Computed values

| Compound | Space group | Case | Functional | Result |
|---|---|---|---|---|
| NiB2SiO6 | R-3, #148 | Bi dopant on a Ni site, 1 of 7 replaced | r²SCAN | lattice parameter along the a axis 4.523 Å; c-axis length 14.24 Å; mean dopant–neighbour distance over the 6 closest atoms 2.302 Å; volume change per atom 4.569 % |
| rubidium magnesium chloride RbMgCl3 | P63/mmc, #194 | - | r²SCAN | lattice parameter along the a axis 7.104 Å; c-axis length 11.86 Å |
| Sc4S | R-3m | P substituting for S, 1 in 7 | r²SCAN | lattice parameter along the a axis 3.443 Å; c-axis length 33.55 Å; mean dopant–neighbour distance over the 6 closest atoms 2.545 Å; volume change per atom 0.607 % |
| lanthanum platinum oxide LaPtO4 | P-1, #2 | - | r²SCAN | lattice parameter along the a axis 4.001 Å; length of lattice vector b 4.146 Å; c-axis length 5.994 Å; ρ_calc 7.644 g/cm³; avg. NN distance r_NN 1.861 Å; average distance from La to its 8 nearest neighbors 2.583 Å |
| Ta-V-Rh compound Ta4V3Rh | P4/mmm, #123 | - | r²SCAN | lattice parameter along the a axis 4.442 Å; c-axis length 6.319 Å |
| Pb4CdS3Te2 | C2/m | - | HSE | lattice parameter along the a axis 7.439 Å; length of lattice vector b 4.297 Å; c-axis length 17.76 Å; ρ_calc 7.635 g/cm³; avg. NN distance r_NN 2.986 Å; average distance from S to its 6 nearest neighbors 2.944 Å |
| α-PbO2-type SnO2 | Pbcn | Cd substituting for Sn, 1 in 8 | HSE | lattice parameter along the a axis 4.739 Å; length of lattice vector b 5.763 Å; c-axis length 5.264 Å; mean dopant–neighbour distance over the 6 closest atoms 2.155 Å; volume change per atom 1.560 % |
| lead tin sulfide Pb6SnS7 | R-3, #148 | Cl dopant on a S site (next to 6 Pb), 1 of 28 replaced | r²SCAN | lattice parameter along the a axis 11.17 Å; c-axis length 10.33 Å; mean dopant–neighbour distance over the 6 closest atoms 3.137 Å; volume change per atom 0.720 % |
| scandium cadmium indium oxide Sc3Cd2InO8 | Cm, #8 | - | r²SCAN | lattice parameter along the a axis 18.50 Å; length of lattice vector b 3.434 Å; c-axis length 5.990 Å |
| bismuth sulfide Bi3S4 | R-3m, #166 | - | r2SCAN+D3(BJ) | lattice parameter along the a axis 4.186 Å; c-axis length 36.20 Å |
| Zr2Ti3Ni2 | C2/m | - | r²SCAN | lattice parameter along the a axis 10.26 Å; length of lattice vector b 3.972 Å; c-axis length 6.674 Å |
| Ir-Ni-Zn compound Ir2Ni8Zn | C2/m, #12 | Ag dopant on an Ir site, 1 of 6 replaced | r²SCAN | lattice parameter along the a axis 12.89 Å; length of lattice vector b 3.605 Å; c-axis length 5.694 Å; mean dopant–neighbour distance over the 12 closest atoms 2.602 Å; volume change per atom 1.818 % |